a-InZnO (In:Zn = 1:5), Zn atom (bonded to 5 O; 3.52 Å from the defect) at an O vacancy (charge +2; the missing O was bonded to 3 In and 2 Zn; nearest metals In at 2.5 Å, In at 2.5 Å, Zn at 2.5 Å, In at 2.6 Å and Zn at 2.7 Å) | LAK on r²SCAN geometries (remark: such values missed their lab check; a learned potential made the glass; the sign means little, as η is near 1) | quadrupole coupling C_Q of ⁶⁷Zn: -9.7 MHz
amorphous In-Ga-Zn oxide (In:Ga:Zn = 10:1:1), In atom (bonded to 4 O and 1 H; to 4 O without the defect; 2.28 Å from the defect) at interstitial H (charge -1; as H on metal; nearest metals In at 1.9 Å, In at 2.3 Å, In at 2.9 Å, Ga at 3.1 Å and Ga at 3.4 Å) | DFT-r2SCAN (remark: such values missed their lab check, which had only other elements; a learned potential made the glass; usually not the lowest form at this charge) | quadrupole coupling C_Q of ¹¹⁵In: -158 MHz | field-gradient asymmetry η: 0.67
Ga₅Ta₆ in P6₃/mmc, #194, r2SCAN structure | LAK + Boltzmann transport with a constant mean free path (remark: the same calculation in r2SCAN missed its lab check) | ordinary weak-field Hall coefficient at 295 K (negative if electron-like) (field along a): 6.87 ×10⁻¹⁰ m³/C | ordinary weak-field Hall coefficient at 295 K (negative if electron-like) (field along c): 7.30 ×10⁻¹⁰ m³/C | ordinary weak-field Hall coefficient at 295 K (negative if electron-like) (averaged over directions): 7.01 ×10⁻¹⁰ m³/C
reaction RuO(EtCp)* → RuO* + (EtCp)* on Ru(0001) | RPBE//rev-vdW-DF2 (remark: this method puts whole depositions too far uphill) | reaction energy (each species adsorbed separately): 0.27 eV
gas-phase reaction TiI2 → TiI + I | PBE0-D3(BJ) | Ti-I distance to the leaving ligand in the reactant: 2.597 Å | total Wiberg-Mayer bond order to the leaving ligand: 0.87 | relaxed force constant of the bond that breaks: 146 N/m | Bader charge on the leaving ligand in the reactant: -0.64 e | electronic dissociation energy to unrelaxed fragments: 372 kJ/mol
Langmuir–Hinshelwood step cyclo[C(C)CHCHCHCH](a) + O(a) → cyclo[C(C)CCHCHCH](a) + OH(a) over Ir(211) | RPBE//rev-vdW-DF2 (remark: not checked against measurements) | reaction energy (each species adsorbed separately): 0.25 eV
Zn-Ti co-doped wurtzite AlN with 16.7% Zn and 16.7% Ti on the cation sites, (0001) film at +1% biaxial strain, one quasi-random Al32Zn8Ti8N48 cell, single domain | r²SCAN+rVV10 (remark: this method missed its lab check) | piezoelectric constant d33,f of a clamped film (along its normal): 7.09 pm/V
methyl-terminated amorphous SiO₂ with residual OH (2.8 Si-CH₃ and 1.4 OH per nm²), a model of SiOCH, reaction O-H* + SiH2(NEt2)2 → O-SiH2(NEt2)* + HNEt2 (SiH2(NEt2)2 = bis(diethylamino)silane) at a full inhibitor layer of (dimethylamino)trimethylsilane (bound by SiMe3(NMe2) + H* → SiC3H9* + C2H7N; 0.7 per nm²), 1.45 nm² cell, gas at 10 Pa | transition-state theory on optB88-vdW//r²SCAN+rVV10 (remark: not checked against measurements; a higher saddle may lie on the way; an unconfirmed saddle; one patch of a glass that a learned potential made; the by-product is still bonded; the slab may have a lower form; with estimated vibrations) | log10 of the net rate per site in s⁻¹, ignoring competing reactions (150 °C): -3.9 | log10 of the net rate per site in s⁻¹, ignoring competing reactions (250 °C): -3.8 | log10 of the net rate per site in s⁻¹, ignoring competing reactions (350 °C): -3.7
Ge(100)-(2×1) with coadsorbed OH and H (one pair per dimer, all OH along one edge of the dimer row), band of the antisymmetric C-H stretch of CH3 bonded to N (the highest in wavenumber of 3 such; one mode per cell) at the reacting site after the step O-H* + Hf(NEtMe)4 → O-Hf(NEtMe)3* + HNEtMe, 1.3 nm² cell | r²SCAN+rVV10 (remark: not checked against measurements; this method's intensities are noisy on Si and Ge, and weak ones by twofold or more; the product may have lower forms) | infrared intensity (per cell, field normal to the surface): 0.0 km/mol
clean Pd(110) surface after uptake of 4.7 Cl atoms/nm², reaction HCl(g) → Cl(surface) + 1/2 H2(g), 0.86 nm² cell | r²SCAN+rVV10 (remark: this method missed its lab check; its electronic state is in doubt; r2SCAN+rVV10's magnetism here may be an artefact) | mean reaction energy (from zero up to this coverage): -1.18 eV
gaseous Rh(cod)Cp, 10 Pa in 100 Pa of N2, cod: 1,5-cyclooctadiene | unimolecular rate theory on r²SCAN-D4//PBE0-D3(BJ) (remark: the same calculation in ωB97M-V missed its lab check on main-group rates; faster routes may be missing; the fastest channel needs a change of spin, so may be far slower) | log10 of an upper bound on the total one-step unimolecular decomposition rate in s⁻¹ (100 °C): -31.9 | log10 of an upper bound on the total one-step unimolecular decomposition rate in s⁻¹ (200 °C): -21.1 | log10 of an upper bound on the total one-step unimolecular decomposition rate in s⁻¹ (300 °C): -14.0 | log10 of an upper bound on the total one-step unimolecular decomposition rate in s⁻¹ (400 °C): -8.9 | temperature at which an upper bound on the total one-step unimolecular decomposition rate reaches 0.01 s⁻¹: 605 °C
gaseous SbO2Br, name: bromodioxoantimony | B2GP-PLYP-D3(BJ)//ωB97X-D3(BJ) (remark: not checked against measurements) | vertical ionization energy: 11.30 eV | adiabatic ionization energy: 10.77 eV | vertical electron affinity: 1.99 eV | adiabatic electron affinity: 3.30 eV | anion vertical detachment energy: 4.70 eV
amorphous InGaZnO_x (In/Ga/Zn molar ratio 5/1/6), O atom (bonded to 2 In and 1 Zn; 3.22 Å from the defect) at interstitial H (charge -1; as H on metal; nearest metals In at 1.8 Å, Zn at 2.2 Å, Zn at 2.5 Å, Zn at 3.2 Å and In at 3.3 Å) | HSE06 on r²SCAN geometries (remark: such values missed their lab check; a learned potential made the glass; usually not the lowest form at this charge) | quadrupole coupling C_Q of ¹⁷O: 3.31 MHz
gas-phase reaction WCl4(NH2)2 → WCl3(NH2)2 + Cl | a collision-limit estimate on PBE0-D3(BJ) (remark: not checked against measurements) | log10 of an upper bound on the high-pressure rate constant in s⁻¹ (200 °C): -5.5 | log10 of an upper bound on the high-pressure rate constant in s⁻¹ (300 °C): -1.4 | log10 of an upper bound on the high-pressure rate constant in s⁻¹ (400 °C): 1.4
Ta(CH₃NCH₂) adsorbed on the N-terminated (10-11) surface of ε-TaN | rev-vdW-DF2 | net Bader charge on the adsorbate: 0.62 e | work function change on adsorption (one adsorbate per 1.12 nm²): -0.50 eV | highest harmonic wavenumber of the adsorbate: 3010 cm-1
melt-quenched amorphous InGaZnO₄ (quench rate 270 K/ps), O atom (bonded to 2 Ga and 1 Zn at 1.84 to 2.03 Å), defect-free, quenched sample 6 | HSE06 on r²SCAN geometries (remark: such values missed their lab check; a learned potential made the glass) | quadrupole coupling C_Q of ¹⁷O: 5.50 MHz
gas-phase reaction HN(CH3)2 + Si(CH3)(OSiH3)3 → CH4 + Si(OSiH3)3(N(CH3)2), second reactant: a molecular model of a methyl; surface modeled: a low-k organosilicate | PBE0-D3(BJ)//ωB97X-D3(BJ) (remark: not checked against measurements) | reaction enthalpy at 298 K: -63.1 kJ/mol
free-standing (-111) slab of monoclinic (P21/c) HfO₂ with 6 cation layers, bare, doped with 1 Mg for Hf and 1 O vacancy per 44 Å² cell, dopants in the outermost cation layer | one-shot HSE06 on r²SCAN+rVV10 orbitals and geometries (remark: not checked against measurements; the k-mesh can miss a band edge) | ionisation energy (face near the dopants): 7.30 eV | ionisation energy (far face): 7.60 eV | electron affinity (face near the dopants): 1.89 eV | electron affinity (far face): 2.18 eV | computed band gap (counting any surface states): 5.41 eV
wurtzite Al0.75Sc0.25N with Ti on 12.5% of the cation sites and compensating vacancies on 4.17% of the cation sites, stress-free, one quasi-random Al28Sc12Ti6N48 cell, uniform polarization reversal through the layered hexagonal structure | r²SCAN+rVV10 | volume per cation site (at the transition state): 21.97 Å³ | c/a ratio (at the transition state): 1.317 | computed band gap (at the transition state): 1.92 eV
a-Al₂O₃ (7.2 OH/nm²), reaction pyrrole → NC4H4* + H* (by N-H scission), 1.11 nm² cell | ωB97M-V//r²SCAN+rVV10 (remark: not checked against measurements; one patch of a glass that a learned potential made; the slab has a lower form) | reaction energy (from the separated reactants to the adsorbed products): 0.20 eV
RhLuGe in Pnma, #62, r2SCAN structure, axes b < a < c | DFT-PBEsol | ballistic conductance per area (across the (001) plane): 0.268 ×10¹⁵ S/m² | ballistic conductance per area (across the (100) plane): 0.267 ×10¹⁵ S/m² | ballistic conductance per area (across the (010) plane): 0.373 ×10¹⁵ S/m² | ballistic conductance per area (across the (110) plane): 0.348 ×10¹⁵ S/m² | ballistic conductance per area (across the (101) plane): 0.288 ×10¹⁵ S/m² | ballistic conductance per area (across the (011) plane): 0.371 ×10¹⁵ S/m²
freestanding HfO₂ membrane with (010) faces and 6 cation layers, derived from the polar oIII polymorph (Pca2_1), polar axis c, with 1 × (3 O replaced by 2 N) on each face per 26 Å² cell | LDA on r²SCAN+rVV10 geometries (remark: not checked against measurements) | surface energy (mean of both faces, relative to the crystal and free NH3 and H2O at 0 K): 5.26 J/m2 | energy relative to the bulk monoclinic (P21/c) phase and free NH3 and H2O at 0 K: 1488.9 meV per cation | energy of the crystal that it was cut from relative to the bulk monoclinic (P21/c) phase: 48.6 meV per cation | energy change from the bare film (per 3 O replaced by 2 N, taking up NH3 and giving off H2O, negative if favorable): 5.141 eV | magnitude of the difference between its faces' vacuum levels: 0.00 eV
clean (110) surface of tungsten, Mo(CO)6 adsorbed on a full inhibitor layer of 1,3-dimethylimidazol-2-ylidene (bound by IMe → C5H7N2* + ½ H2; 3.4 per nm²), less one molecule per cell,, 1.48 nm² cell | optB88-vdW//r²SCAN+rVV10 (remark: not checked against measurements; the adsorbed molecule has taken so much charge that it has all but reacted) | molecular adsorption energy (negative if bound): -3.54 eV
NH₂/NH-terminated β-Si₃N₄(0001) (6.0 NH₂/nm², 6.0 NH/nm²), etch step (*N)2(*NH)SiH + HF(g) + H2O(g) → (*N)2SiHF···*NH2 + H2O(g) (HF adding across the Si-N back bond (to *NH), with H2O as the proton's relay), 1.50 nm² cell | r²SCAN+rVV10 | zero-point correction to the activation barrier (from the adsorbed state): -0.12 eV | zero-point correction to the transition-state energy (relative to the separated reactants): 0.07 eV | zero-point correction to the co-adsorption energy of both molecules before reaction: 0.19 eV | zero-point correction to the reaction energy (from the separated reactants to the separated products): 0.15 eV